DFT results

Calculations on a polar o-phase (Pca21) HfO$_{2}$ (001) film with 6 layers of metal ions and vacuum on both sides (polar along c, each face carrying 4 H$_{2}$O per 26 Å² cell, with 1 H⁺ fewer on the positive face and 1 more on the negative face) with r2SCAN+rVV10 (remark: not checked against measurements; rough, as the bare film leaves this phase) yield an energy change from the bare film (per cell, taking up H2O, negative if favorable) of -9.706 eV.

With transition-state theory on rev-vdW-DF2//r2SCAN+rVV10, we obtain for the reaction [C4H7O2]* + MoCl5 → Cl* + [C4H7O2]MoCl4* at a full inhibitor layer of butanoic acid (bound by nPrCOOH + OH* → C4H7O2* + H2O; 4.5 per nm²) on a-Al$_{2}$O$_{3}$ with an OH site density of 7.2 sites/nm² (1.11 nm² slab cell, gas phase at 10 Pa) (remark: not checked against measurements; from a constrained structure, not a true saddle; in the adsorbed product the ligand only bridges to the surface; one patch of a glass that a learned potential made; the constraint may raise the top; the product can fall back, so it assumes a further step that takes 1 s; the slab has a lower form; with estimated vibrations) a log10 of the net rate per site in s⁻¹, ignoring competing reactions (250 °C) of -11.3, a log10 of the net rate per site in s⁻¹, ignoring competing reactions (400 °C) of -12.3 and a log10 of the net rate per site in s⁻¹, ignoring competing reactions (550 °C) of -12.9.